gas-phase dissociative electron attachment e⁻ + GaMe2(NH2) → GaMe2 + NH2⁻ by PBE0-D3(BJ)//ωB97X-D3(BJ) (remark: not checked against measurements) -> thermochemical threshold energy at 0 K 3.31 eV
dissociative electron capture by gaseous MoCl<sub>3</sub>(NH<sub>2</sub>) to give MoCl<sub>2</sub>(NH<sub>2</sub>) + Cl⁻ by B2GP-PLYP-D3(BJ)//ωB97X-D3(BJ) (remark: not checked against measurements) -> thermochemical threshold energy at 0 K -0.07 eV
the gas-phase dissociative electron attachment e⁻ + GeCl(NMe2)2 → Ge(NMe2)2 + Cl⁻ by r2SCAN-D4//ωB97X-D3(BJ) (remark: not checked against measurements) -> thermochemical threshold energy at 0 K -1.14 eV
the gas-phase dissociative ionization e⁻ + Ir(CO)(PF3) → Ir(CO)⁺ + PF3 + 2 e⁻ by ωB97M-V//ωB97X-D3(BJ) (remark: not checked against measurements) -> thermochemical threshold energy at 0 K 10.25 eV
gas-phase dissociative electron attachment e⁻ + SnMe2(OMe)2 → SnMe2(OMe) + OCH3⁻ by PBE0-D3(BJ)//ωB97X-D3(BJ) (remark: not checked against measurements) -> thermochemical threshold energy at 0 K 1.86 eV
dissociative electron capture by gaseous CoO(OH)<sub>2</sub> to give Co(OH)<sub>2</sub>⁻ and atomic oxygen by B2GP-PLYP-D3(BJ)//ωB97X-D3(BJ) (remark: not checked against measurements; spin-contaminated) -> thermochemical threshold energy at 0 K 0.54 eV
the gas-phase ion-pair formation e⁻ + RhCp(chd) → RhCp⁻ + chd⁺ + e⁻, chd: 1,3-cyclohexadiene by ωB97M-V//ωB97X-D3(BJ) (remark: not checked against measurements; the double hybrid and the other functionals disagree) -> thermochemical threshold energy at 0 K 10.53 eV
gas-phase dissociative ionization e⁻ + BCl(OEt) → B(OEt)⁺ + Cl + 2 e⁻ by PBE0-D3(BJ)//ωB97X-D3(BJ) (remark: not checked against measurements) -> thermochemical threshold energy at 0 K 12.02 eV
gas-phase dissociative electron attachment e⁻ + Mg(NH2)(OiPr) → Mg(NH2) + OiPr⁻ by r2SCAN-D4//ωB97X-D3(BJ) (remark: not checked against measurements) -> thermochemical threshold energy at 0 K 2.22 eV
the gas-phase ion-pair formation e⁻ + Si(nBu)Cl2 → Si(nBu)Cl⁺ + Cl⁻ + e⁻ by ωB97M-V//ωB97X-D3(BJ) (remark: not checked against measurements) -> thermochemical threshold energy at 0 K 7.66 eV
gas-phase dissociative electron attachment e⁻ + CH2tBu → CH3C(CH)(CH3)2 + H⁻, parent molecule: neopentyl radical by B2GP-PLYP-D3(BJ)//ωB97X-D3(BJ) (remark: not checked against measurements; a ground state's spin is unsure) -> thermochemical threshold energy at 0 K 4.06 eV
gas-phase dissociative electron attachment e⁻ + Hf(NMe2)(OH) → Hf(OH)⁻ + NMe2 by r2SCAN-D4//ωB97X-D3(BJ) (remark: not checked against measurements) -> thermochemical threshold energy at 0 K 3.44 eV
the gas-phase dissociative ionization e⁻ + AlMe(AsH3) → AlMe + AsH3⁺ + 2 e⁻ by r2SCAN-D4//ωB97X-D3(BJ) (remark: not checked against measurements) -> thermochemical threshold energy at 0 K 9.82 eV
gas-phase dissociative ionization e⁻ + Ge(OH)(acac) → Ge(acac) + OH⁺ + 2 e⁻, acac: acetylacetonato by ωB97M-V//ωB97X-D3(BJ) (remark: not checked against measurements) -> thermochemical threshold energy at 0 K 17.43 eV
gas-phase dissociative electron attachment e⁻ + GaH2(SMe) → GaH2 + SMe⁻ by r2SCAN-D4//ωB97X-D3(BJ) (remark: not checked against measurements) -> thermochemical threshold energy at 0 K 1.77 eV
dissociative ionization of gaseous HSCH<sub>2</sub>CH<sub>2</sub>SH by electron impact to give rearranged HSCH<sub>2</sub>CH<sub>2</sub>S⁺, neutral H and 2 outgoing electrons, parent molecule: 1,2-ethanedithiol by r2SCAN-D4//ωB97X-D3(BJ) (remark: not checked against measurements) -> thermochemical threshold energy at 0 K 10.10 eV
the gas-phase dissociative electron attachment e⁻ + VO2Cl → VO2⁻ + Cl by CCSD(T)//ωB97X-D3(BJ) (remark: not checked against measurements; some of this molecule's thresholds have a large triples correction) -> thermochemical threshold energy at 0 K 2.62 eV
gas-phase dissociative ionization e⁻ + MoCp(NH2)2 → MoCp(NH2) + NH2⁺ + 2 e⁻ by ωB97M-V//ωB97X-D3(BJ) (remark: not checked against measurements; a ground state's spin is unsure) -> thermochemical threshold energy at 0 K 14.29 eV
fragmentation of an isolated TaCl<sub>5</sub>(PH<sub>3</sub>) molecule into TaCl<sub>5</sub>⁻ and PH<sub>3</sub> upon electron attachment by r2SCAN-D4//ωB97X-D3(BJ) (remark: not checked against measurements) -> thermochemical threshold energy at 0 K -1.76 eV
gas-phase ion-pair formation e⁻ + Ir(MeCp) → Ir⁻ + MeCp⁺ + e⁻ by PBE0-D3(BJ)//ωB97X-D3(BJ) (remark: not checked against measurements; a ground state's spin is unsure) -> thermochemical threshold energy at 0 K 9.34 eV
gas-phase dissociative ionization e⁻ + IrCp → Ir⁺ + Cp + 2 e⁻ by ωB97M-V//ωB97X-D3(BJ) (remark: not checked against measurements; includes a large, rough spin-orbit shift; a ground state's spin is unsure) -> thermochemical threshold energy at 0 K 11.77 eV
dissociative electron capture by gaseous BH<sub>2</sub>F to give BH<sub>2</sub> + F⁻ by r2SCAN-D4//ωB97X-D3(BJ) (remark: not checked against measurements) -> thermochemical threshold energy at 0 K 3.83 eV
the gas-phase ion-pair formation e⁻ + SiEtCl → SiEt⁺ + Cl⁻ + e⁻ by r2SCAN-D4//ωB97X-D3(BJ) (remark: not checked against measurements) -> thermochemical threshold energy at 0 K 7.80 eV
dissociative electron capture by gaseous WH<sub>2</sub> to give WH⁻ and atomic hydrogen by ωB97M-V//ωB97X-D3(BJ) (remark: not checked against measurements) -> thermochemical threshold energy at 0 K 1.92 eV